With PET-OMat-S (machine-learned potential), we obtain for TiV4W (F-43m, no. 216) a lowest optical phonon at the zone centre (negative if imaginary) of 159.3 cm⁻¹. Calculations on Ag2MgCl2Br2 (Cmmm, no. 65) with SevenNet-0+D3(BJ) (machine-learned potential) yield a lowest optical phonon at the zone centre (negative if imaginary) of 17.71 cm⁻¹.